DFT results

When orthorhombic Nd3FeO6 in Cmc21 is calculated with r2SCAN+U, the atomic volume is 15.0 Å^3/atom.
We ran DFT-r2SCAN on orthorhombic RuIrO4 in Cmmm and found that its atomic volume is 10.5 Å^3/atom.
When CuGaBr4 in P-42c is calculated with r2SCAN+rVV10, the atomic volume is 27.9 Å^3/atom.
When rhombohedral MnVF6 in R-3 is calculated with DFT-r2SCAN, the atomic volume is 12.9 Å^3/atom.